{"compound": "Sr4PbTeSe4", "space_group": "No. 87", "method": "DFT-HSE06", "remark": "doubtful: it includes the strain energy of another functional's geometry", "ΔH_mix relative to Sr4PbSe5 (I4/m) and Sr4PbTe5 (I4/m) [meV/atom]": 5.633}
{"compound": "HgHfCl6", "space_group": "No. 148", "method": "DFT-PBEsol", "computed smallest valence-to-conduction band gap at the same k-point [eV]": 2.146}